Computed values

Calculations on TiSe₃ (space group Cmcm, orthorhombic) (-2.4% biaxial strain in the (010) plane) with GFN1-xTB (tight binding) yield a density of states N(E) averaged over approximately EF ± 0.2 eV of 0.227 states/eV per atom, a total energy per atom referenced to zero strain of 9.566 meV/atom and a direction-averaged in-plane stress σip (positive for tension) of -4.045 GPa.